Simulation summary

Al3Zn (Cmmm) was studied in r2SCAN, where its mean density of states in a window of roughly ±0.2 eV centred on EF equals 0.307 states/eV per atom, its mean magnitude of the group velocity on the Fermi surface equals 12.65 10⁵ m/s, its ħω_p (directional average) equals 10.58 eV and its orientation-averaged ρλ product equals 6.400 10⁻¹⁶ Ω m².
Al2B (P-3m1) was studied in r2SCAN, where its mass per unit volume equals 2.854 g/cm³, its mean distance to the closest neighbouring atom equals 2.286 Å, its unit cell dimension a equals 2.941 Å, its cell length c equals 10.06 Å and its average distance from the Al site to its first coordination shell equals 2.712 Å.
Within PBEsol, Pt2Rb3KH4 (P-4m2) (-1.6% uniaxial strain along [100]) is found to have a total (electronic + ionic) dielectric constant of 7.
Within r2SCAN, Mo4NbSi (Amm2) (+2% uniaxial strain along [001]) is found to have a mean density of states in a window of roughly ±0.2 eV centred on EF of 0.789 states/eV per atom, a strain-induced change in total energy of 4.334 meV atom⁻¹ and an axial stress under uniaxial loading (tensile positive) of 4.568 GPa.
AlNaRbCsH6 (F-43m) (+1% biaxial strain in the (001) plane, other dimensions held) was studied in HLE16, where its computed min. direct gap equals 3.667 eV.
CTe2 (Pa-3) was studied in rVV10 (remark: without LO-TO splitting), where its highest phonon wavenumber at q = 0 (without LO–TO splitting) equals 1052 1/cm.
rock-salt ZrO was studied in TM, where its mean density of states in a window of roughly ±0.4 eV centred on EF equals 0.484 states/eV per atom.
MnGe4S2Se3 (R3m) was studied in PET-OMat-S (machine-learned potential) (remark: not the ground state; without LO-TO splitting), where its highest phonon wavenumber at q = 0 (without LO–TO splitting) equals 252 1/cm.
Within PET-MAD-S 1.6 (machine-learned potential), 15R-ZnS (R3m) (+4.5% biaxial strain in the (0001) plane, other dimensions held) is found to have a strain-induced change in total energy of 40.85 meV atom⁻¹ and a mean in-plane normal stress in the tension-positive convention of 6.722 GPa.
Within PBEsol, ordered Ba0.75Sr0.25O2 (Imm2) is found to have a vt (polycrystal) of 1.802 km s⁻¹ and a Debye characteristic temperature from elastic data of 224.7 K.
Within r2SCAN, RhCo3 (Pm-3m) (on the lattice of Ir3Rh) is found to have a total magnetic moment per atom of 1.8 μB per atom.
Within rVV10, TlCdFI2 (P21/m) (remark: doubtful) is found to have an effective mass of electrons of 0.52 m₀.
Within r2SCAN, Mg2C3 (Pnnm) (-3.6% biaxial strain in the (001) plane, other dimensions held) is found to have a mean distance to the closest neighbouring atom of 1.640 Å, a distance from carbon to the closest atom in its first coordination shell of 1.313 Å and a longest C–X distance (X = first-shell neighbor) of 1.313 Å.
TiTe (I41md) was studied in SOGGA11 (remark: without LO-TO splitting), where its highest phonon wavenumber at q = 0 (without LO–TO splitting) equals 247 1/cm.
GaIrLaCa (Amm2) was studied in r2SCAN, where its volume equals 25 Å^3/atom.
Within PBEsol, Al3Sc2YN6 (P3m1) is found to have a C44 of 147.4 GPa, a νH of 0.225, a longitudinal sound velocity vl (polycrystalline) of 9.429 km s⁻¹, a vt (polycrystal) of 5.616 km s⁻¹ and a Debye characteristic temperature from elastic data of 852.0 K.